slab model of the antipolar orthorhombic Pbca Hf0.5Zr0.5O2 (211) surface (free-standing, 5 cation layers), indexed with a = 10.0 Å, b = 5.2 Å, c = 5.1 Å, alternating Hf/Zr layers, coverage of 8 H2O per 90 Å² surface cell on each side
functional: r2SCAN+rVV10
remark: not checked against measurements; some molecules are loosely bound and turn easily; sensitive to the arrangement of H
vacuum-level difference ΔE_vac between the two sides (absolute value): 0.42 eV

free-standing (111) slab of cubic (Fm-3m) HfO2 with 5 cation layers, 2 H2O adsorbed on each surface per 44 Å² cell
functional: LDA on r2SCAN+rVV10 geometries
remark: not checked against measurements; the film left that phase as it relaxed, and what it became depends on the search; sensitive to the arrangement of H
vacuum-level difference ΔE_vac between the two sides (absolute value): 0.82 eV